We ran LAK on r²SCAN geometries on a Ga atom (bonded to 4 O; 2.73 Å from the defect) at interstitial H (charge -1; as a hydroxyl; nearest metals Zn at 2.4 Å, Ga at 2.5 Å, Ga at 2.7 Å, Zn at 2.9 Å and Zn at 2.9 Å) in InGaZnO4 in the amorphous phase (remark: such values missed their lab check; a learned potential made the glass; it may ionize in a larger cell; metals trap two of the electrons, and in HSE06 such forms are almost never as stable as charge +1) and found that its nuclear quadrupole coupling constant C_Q of ⁷¹Ga is 16.5 MHz.